DFT results

M06 run on monoclinic Cu2Ga2Se3Te (C2) finished: computed largest gap near E_F = 1.870 eV, computed energy gap between occupied and unoccupied states = 1.870 eV
r2SCAN run on trigonal hafnium zirconium bismuth antimonide (HfZrBiSb) (P-3m1) finished: average DOS within approximately ±0.2 eV of the Fermi level = 0.346 states/eV per atom
r2SCAN run on hexagonal chromium heminitride, As incorporated on the N sublattice (AsN) (site 1 of 2), 16.7% As doping finished: average DOS within approximately ±0.4 eV of the Fermi level = 0.916 states/eV per atom
r²SCAN+SOC run on orthorhombic Hf-Zr-Cu compound HfZrCu3 (010) (Cmcm), 12.6 Å thick finished: γ_surf = 1.86 J m-2
LDA run on stannite-type Cu2CdSiTe4, Br incorporated on the Te sublattice (BrTe), 1/16 substitution (remark: doubtful: the moment doesn't fit the electron count, so bands are partly filled on this k-mesh) finished: M_tot per cell = 0.781 Bohr magnetons, largest local spin magnetic moment μ_spin = 0.134 Bohr magnetons
r²SCAN+rVV10 run on tetragonal titanium nickel germanide (TiNiGe) (P4/nmm), Hf incorporated on the Ti sublattice (HfTi), 1/8 substitution finished: average DOS within approximately ±0.4 eV of the Fermi level = 0.525 states/eV per atom
r²SCAN+D3(BJ) run on trigonal rubidium scandium mercury bromide (RbScHgBr6) (P312) finished: formation enthalpy = -1.67 eV/atom
r²SCAN+SOC run on trigonal strontium yttrium platinum phosphide (SrYPt2P2) (P-3m1), (11-20)-oriented surface, 6.1 Å thick finished: average DOS within approximately ±0.2 eV of the Fermi level = 0.740 states/eV per atom
HSE06 run on Ir2Zn2Ga (P4/mbm), neutral Zn vacancy, 30-atom cell, from the pure elements (remark: doubtful: it includes the strain energy of another functional's geometry) finished: defect formation energy = 1.82 eV
HSE06 run on wurtzite-stannite Cu2CdSiSe4, Nb incorporated on the Cd sublattice (NbCd), 1/4 substitution finished: substitutional energy = 2.03 eV
r2SCAN run on orthorhombic strontium calcium gold silicide (SrCaAuSi3) (Fmmm), neutral Sr on the Ca site (SrCa), 24-atom supercell, elemental reference states finished: defect formation energy = -0.01 eV
r²SCAN+D3(BJ) run on trigonal Sn5S6Se4 (P-3m1), neutral Se vacancy (VSe) (site 2 of 2), supercell of 45 atoms finished: mean outward displacement of first-shell atoms from the defect site = 0.032 Å, largest atomic shift in the host crystal = 0.604 Å
r2SCAN run on orthorhombic Sc3SeS2 (Immm), neutral Se vacancy (VSe), 30-atom supercell, elemental reference states finished: defect formation energy = 3.72 eV
r2SCAN run on hexagonal Cu-Sn compound Cu3Sn (P63/mmc), Pt incorporated on the Sn sublattice (PtSn), 1/6 substitution (remark: doubtful) finished: substitutional energy = -0.44 eV
LAK run on trigonal Sn2GeSi9 (P3m1), neutral Sn vacancy (VSn) (next to 3 Ge and 1 Si), 48-atom supercell, elemental reference states (remark: doubtful: it includes the strain energy of another functional's geometry) finished: defect formation energy = 1.36 eV
HISS run on hexagonal zirconium titanium antimonide (Zr3Ti2Sb3) (P63/mcm) finished: average DOS within approximately ±0.4 eV of the Fermi level = 0.605 states/eV per atom
PBEsol run on hexagonal gadolinium sesquioxide (11-20) (P-3m1), 3.7 Å thick finished: mean nearest-neighbour distance = 2.132 Å, height difference between the highest and lowest nuclei in the film = 2.020 Å, shortest interatomic contact = 2.107 Å
PBEsol run on rhombohedral Nb-V-Mo compound Nb2V3Mo2 (0001) (R-3m), 18.7 Å thick finished: average DOS within approximately ±0.2 eV of the Fermi level = 1.194 states/eV per atom
MGGAC run on hexagonal scandium ruthenium phosphide (Sc6RuP2) (P-62m) finished: average DOS within approximately ±0.2 eV of the Fermi level = 1.105 states/eV per atom
r2SCAN run on Pd-Au-Al compound Pd2Au6Al, thin film exposing the (100) face, ca. 14 Å thick, in the ordered crystal's own setting, outermost Au sites occupied by Ag finished: average DOS within approximately ±0.2 eV of the Fermi level = 0.314 states/eV per atom
PBEsol run on Cd2Mn3O8 (C2/m) (remark: not the ground state) finished: largest local spin magnetic moment μ_spin = 2.571 Bohr magnetons
HSE06 run on VCrB2 (Amm2), Ti substituting for V, 1 in 7 finished: substitutional energy = -0.14 eV
r²SCAN+rVV10 run on monoclinic Fe-Pt-Pd compound Fe4Pt3Pd2 (001) (C2/m), 15.3 Å thick finished: magnetic moment = 1.66 μB/atom
r²SCAN+SOC run on hexagonal palladium tungsten phosphide (PdWP2) (P63/mmc), (10-10)-oriented surface, 11.8 Å thick finished: average DOS within approximately ±0.2 eV of the Fermi level = 0.383 states/eV per atom
r²SCAN+rVV10 run on Ga4AlAs4Sb (R3m), (11-20) surface, 8.1 Å film finished: γ_surf = 0.77 J m-2
PET-OMat-S (machine-learned potential) run on hexagonal Ti-Au-Al compound TiAuAl (P-6m2) (remark: without LO-TO splitting) finished: ω_max(Γ) = 328 cm^-1
r2SCAN run on Rb2NaNbOF5 (I4mm), S substituting for F (4-fold site), 1 in 20 (remark: doubtful: the average over energy may be far from the value at the Fermi level itself, and can even change the other way) finished: average DOS within approximately ±0.4 eV of the Fermi level = 0.275 states/eV per atom
mTASK run on Si2GeSn (Fmm2), (010) surface, 14.5 Å film, hydrogen-capped finished: E_vac − E_CBM = 2.97 eV
HISS run on orthorhombic Co2Ni2GeSi3 (110) (Fmm2), 4.4 Å thick finished: computed bandgap energy = 0.00 eV
r2SCAN run on tetragonal Co-Pt compound CoPt8 (110) (I4/mmm), 17.5 Å thick (remark: doubtful: the cells may be in different spin or electronic states, so their differences needn't come from the stated change) finished: γ_surf = 1.99 J m-2
vdW-DF-cx run on chalcopyrite CuGaTe2 (I-42d), Pb substituting for Cu, under +2% of biaxial strain in the (001) plane, 1 in 8 (remark: doubtful: it includes the strain energy of another functional's geometry) finished: substitutional energy = 1.52 eV
PET-OMat-S (machine-learned potential) run on MgY2Sc (P4mm) finished: formation enthalpy = 0.00 eV/atom